Crystal  System  Method  Remark  Result
splitting of surface-bound NO into adsorbed nitrogen and oxygen atoms on Rh(100)  -  RPBE//rev-vdW-DF2  -  activation energy (E_a) relative to the adsorbed reactant state 0.75 eV
Ru(PF3)2* → Ru(PF3)* + PF3* on Si-precovered (14.4 nm⁻²) Ru/Si-terminated CsCl-type RuSi(110)  0.97 nm² cell  r²SCAN+rVV10//rev-vdW-DF2  the same calculation in rev-vdW-DF2 missed its lab check on clean surfaces' barriers; the surface itself rearranges; the layer rearranges into a higher form than its reference, and a lower one may exist; the barrier may be too high, as the path starts above the reactants' lowest state  activation energy (E_a) relative to the adsorbed reactant state 1.62 eV
step SiF2N(CH3)2* → N(CH3)2* + SiF2* on the tetragonal polymorph of MoSi2, (110) facet, Mo/Si-terminated  -  optB88-vdW//rev-vdW-DF2  the same calculation in rev-vdW-DF2 missed its lab check  activation energy (E_a) relative to the adsorbed reactant state 0.95 eV
Ta(CH3)3Cl2* → Ta(CH2)(CH3)2Cl2* + H* on TaSi2(10-12), Si-terminated, 3.9 N(CH3)2 nm⁻² precoverage  1.53 nm² cell  r²SCAN+rVV10//rev-vdW-DF2  the same calculation in rev-vdW-DF2 missed its lab check on clean surfaces' barriers; the surface itself rearranges; the layer rearranges into a higher form than its reference, and a lower one may exist; getting through the layer probably has a higher barrier  activation energy (E_a) relative to the adsorbed reactant state 1.67 eV; apparent activation barrier, referenced to the gas-phase reactant 1.11 eV
cleavage of the ring–SiH bond in cyclo[C(CH3)(SiH)CHCHCHCH]*, giving (MeCp)* and SiH*, on the (021) face of ZrSi2 terminated by Si (axes c < a < b)  -  RPBE//rev-vdW-DF2  -  activation energy (E_a) relative to the adsorbed reactant state 0.24 eV
the reaction AlH(CH3)* → AlH* + CH3* on Al/Cu-terminated θ-CuAl2(101)  -  rev-vdW-DF2  this method missed its lab check  activation energy (E_a) relative to the adsorbed reactant state 0.77 eV
the reaction Co(iPr-amd)2* → Co(CH3CH(CH3)NC(CH3)NC(CH3)CH3)(iPr-amd)* + H* on Co/Si-terminated CoSi(100) precovered with 5.1 Cl per nm²  1.56 nm² cell, iPr-amd: N,N'-diisopropylacetamidinate  optB88-vdW//rev-vdW-DF2  the same calculation in rev-vdW-DF2 missed its lab check on clean surfaces' barriers; includes a transfer of charge that depends on the cell, and is probably overstated  activation energy (E_a) relative to the adsorbed reactant state 0.95 eV
reaction Si2H6* → 2 SiH3* on Ni/Si-terminated NiSi(010) (axes b < a < c)  -  rev-vdW-DF2  this method missed its lab check; an adsorbate has partly split  activation energy (E_a) relative to the adsorbed reactant state 0.42 eV
reaction Ni(CH3N(CH2)CH2CH(CH3)O)(dmap)* → Ni(dmap)* + CH3N(CH2)CH2CH(CH3)O* on Ni(111)  dmap: 1-dimethylamino-2-propoxide  RPBE//rev-vdW-DF2  the barrier may be too low, as DFT didn't follow the whole path  activation energy (E_a) relative to the adsorbed reactant state 0.65 eV
the reaction CH3OH* → CH2OH* + H* on Ru(10-15) precovered with 5.9 C2H5 per nm²  1.35 nm² cell  optB88-vdW//rev-vdW-DF2  the same calculation in rev-vdW-DF2 missed its lab check on clean surfaces' barriers; the layer has a lower arrangement that the search missed; the barrier may be too high, as the path starts above the reactants' lowest state; the layer rearranges into a higher form than its reference, and a lower one may exist; the search may have missed a lower arrangement of the layer  activation energy (E_a) relative to the adsorbed reactant state 1.24 eV; apparent activation barrier, referenced to the gas-phase reactant 0.74 eV; change in transition-state energy from the clean surface, with both energies relative to the gas 1.25 eV
the reaction CCCHC(C)O* → CHCC* + CCO* on Al/Cu-terminated η2-CuAl(001) (axes b < c < a)  -  optB88-vdW//rev-vdW-DF2  the same calculation in rev-vdW-DF2 missed its lab check; the surface itself rearranges; a much lower path may exist  activation energy (E_a) relative to the adsorbed reactant state 1.50 eV
dissociation of adsorbed Ta(NH2)I5 to adsorbed TaI5 and NH2 on N-terminated ε-TaN(10-11)  -  rev-vdW-DF2  this method missed its lab check; the path may rise further; only an estimate, as no saddle converged; a reactant or product has no intact minimum  activation energy (E_a) relative to the adsorbed reactant state 0.24 eV